Calculated properties

r2SCAN+D3(BJ) predicts that a neutral vacancy on the K sublattice (site 1 of 3) in monoclinic K6Si2O7 (P21/c) (30-atom cell, from the pure elements) (remark: doubtful: it includes the strain energy of another functional's geometry) has an E_form of 4.18 eV. r2SCAN+D3(BJ) gives a sheet of monoclinic TiSnS2Se2 (Cm) (1 layer) (remark: doubtful) a workfunction of 5.96 eV. PBEsol+D3(BJ) gives the (110) tetragonal Li2CaSi surface (P4/mmm) (10.0 Å film) (remark: doubtful: it includes the strain energy of another functional's geometry) a specific surface energy of 0.74 J/m². HSE06@PBE predicts that a sheet of monoclinic W2S3Se (Cm) (3 layers) has a theoretical minimum direct band gap of 1.434 eV.